Simulation summary

PBEsol gives Co2PuSi2 (#69) a lattice parameter a of 5.387 Å, a lattice constant b of 5.398 Å, a lattice parameter c of 9.745 Å, a ρ_calc of 9.801 g/cm3, an average nearest-neighbor distance of 2.395 Å and a minimum distance from Si to its nearest neighbors of 2.253 Å.
PBEsol gives AlIn6As7 (#160) a cell volume per atom of 27 Å³/atom.